Computed values

With r²SCAN+rVV10, we obtain for brookite TiO2(001) (Pbca, free-standing slab, 6 cation layers) (hkl in the 9.2 × 5.4 × 5.1 Å cell setting, 1 H2O/50 Å² adsorbed on each face) (remark: not checked against measurements) a mean d(M–OH) for surface OH bonded to 2 cations of 2.06 Å and an average Bader charge per surface OH group with 2 cation neighbors of -0.62 e.

With r²SCAN with semicore states, we obtain for a Zn atom (bonded to 4 O at 1.89 to 2.06 Å) in InGaZnO4 in a low-density amorphous state at 4.75 g/cm³ (quenched structure 5, no defects) (remark: such values missed their lab check; a learned potential made the glass) a ⁶⁷Zn NQCC (C_Q) of 26.5 MHz.

With DFT-HSE06, we obtain for interstitial H in a stack of monoclinic HfO2(010) sandwiched between Mo(110) electrodes (at a depth of 3.2 Å into the electrode from interface 1, 9.4×10¹³ cm⁻²) (remark: one site in one model; not checked against measurements) a defect formation energy, EF set by the metal electrode, μ from the total energy of the H2 molecule of 0.34 eV.

Calculations on P on Al's site in wurtzite AlN (P63mc) (neutral) with DFT-r2SCAN yield a P off-centering distance d_off of 0.06 Å.

With LAK on r²SCAN geometries, we obtain for an H atom (neighbours Zn at 1.69 Å (which has 4 O), Zn at 1.73 Å (3 O); nearest O at 2.31 and 2.50 Å) at interstitial H (charge 0; as H on metal; nearest metals Zn at 1.7 Å, Zn at 1.7 Å, Zn at 2.4 Å, Zn at 2.7 Å and Zn at 2.8 Å) in indium zinc oxide (amorphous, 1 In per 5 Zn) (remark: a learned potential made the glass; this form is never the stable one in HSE06) a ¹H isotropic hyperfine parameter a of 523 MHz, a smallest-magnitude principal value of the ¹H hyperfine tensor of 522 MHz, an intermediate-magnitude principal value of the ¹H hyperfine tensor of 523 MHz and a ¹H hyperfine coupling tensor principal component (largest in magnitude) of 524 MHz.

With r²SCAN-D4//ωB97X-D3(BJ), we obtain for the gas-phase dissociative ionization e⁻ + Ir(CO)(CNMe) → Ir(CNMe)⁺ + CO + 2 e⁻ (CNMe: methyl isocyanide) (remark: not checked against measurements) an Eth (thermochemical, 0 K) of 10.01 eV.

With B2GP-PLYP-D3(BJ)//ωB97X-D3(BJ), we obtain for the electron-induced dipolar dissociation of gaseous RhF4 into F⁻ and RhF3⁺ (remark: not checked against measurements; a ground state's spin is unsure) an Eth (thermochemical, 0 K) of 10.79 eV.

Calculations on the reaction CCC* → C2* + C* on Ni/Si-terminated NiSi(111) with r²SCAN+rVV10//rev-vdW-DF2 (remark: not checked against measurements; the surface itself rearranges) yield a ΔrE for separately adsorbed species of 0.09 eV.

Calculations on the reaction O-[C6H11]* + HfCl4 → O-HfCl3* + [C6H11]Cl at a full inhibitor layer of 3-hexyne (bound by hexyne + H* → C6H11*; 2.7 per nm²), less one molecule per cell, on a-MoO3 with 4.1 OH/nm² (Mo native oxide model) (1.46 nm² surface unit cell) with HSE06-D3(BJ)//r²SCAN+rVV10 (remark: not checked against measurements; one patch of a glass that a learned potential made) yield a reaction energy from the separated reactants to the adsorbed products of 0.34 eV and a ΔE_rxn (separated reactants → separated products) of 0.98 eV.

Calculations on the point defect K_i in HfO2 (Pca2_1) with DFT-r2SCAN (remark: the guest may have taken a host atom's site; this charge state isn't settled) yield a net atomic charge of K from Bader analysis, defect charge state -3 of 0.76 e.

With PBE0-D3(BJ)//ωB97X-D3(BJ), we obtain for gaseous HOBr (name: hypobromous acid) (remark: not checked against measurements) an IP_vert of 10.56 eV, an AIE of 10.41 eV, an EA_v of 0.30 eV, an adiabatic electron affinity EA_ad (anion fragments into a weakly bound complex) of 1.92 eV and a VDE (anion optimizes to a loose complex of fragments) of 3.97 eV.

Calculations on atomic Br adsorbed on a free monolayer of MoS2 (coverage 0.72 per nm²) with HSE06-D3//r²SCAN+rVV10 (remark: not checked against measurements) yield an E_ads (negative for stable adsorption) of -0.73 eV and an adsorption energy relative to ½ Br2 of 0.43 eV.

With rev-vdW-DF2, we obtain for the reaction Al(EtCp)Cl2* → AlCl2* + (EtCp)* on Al/Ni-terminated NiAl(110) (remark: the saddle has no imaginary mode on a rigid slab) a r(Al···C) of the scissile bond in the transition structure of 3.02 Å, a net QTAIM charge on the adsorbate in the transition state of -0.24 e and a ZPE(TS) − ZPE(reactant state) of -0.03 eV.

Calculations on the gas-phase reaction La(SiMe3)Cl2 → LaCl2 + SiMe3 with a collision-limit estimate on CCSD(T)//PBE0-D3(BJ) (remark: not checked against measurements) yield a log10(k∞,max/s⁻¹) at 200 °C of -6.8, a log10(k∞,max/s⁻¹) at 300 °C of -2.3 and a log10(k∞,max/s⁻¹) at 400 °C of 0.8.

Calculations on polar orthorhombic (Pca21) ZrO2 with Lu on 18.8% of the cation sites and compensating vacancies on 4.69% of the O sites (stress-free, one quasi-random Zr26Lu6O61 cell, single domain, axis 1 the long one and 3 along the polarization as counted from fluorite) with DFT-r2SCAN (remark: not checked against measurements; the polar phase is strongly distorted) yield an elastic stiffness coefficient c44 (Voigt notation) of 63 GPa, an elastic stiffness coefficient c55 (Voigt notation) of 60 GPa and an elastic stiffness coefficient c66 (Voigt notation) of 69 GPa.

With transition-state theory on ωB97M-V//r²SCAN+rVV10, we obtain for the reaction Ru(C6H6)(chd) → Ru(C6H6)* + chd (Ru(C6H6)(chd) = (benzene)(1,3-cyclohexadiene)ruthenium) at a full inhibitor layer of bis(dimethylamino)dimethylsilane (bound by SiMe2(NMe2)2 + H* → SiC4H12N* + C2H7N; 2.1 per nm²), less one molecule per cell, on amorphous SiO2 with 4.1 OH per nm² (1.45 nm² cell, gas at 10 Pa) (remark: not checked against measurements; from a constrained structure, not a true saddle; one patch of a glass that a learned potential made; the constraint may raise the top; the reference layer relaxed to a lower form; the slab has a lower form; the true top may be higher; with estimated vibrations) a log10 of the first-order rate constant for reaction of the adsorbed species, in s⁻¹, at 250 °C of -21.1.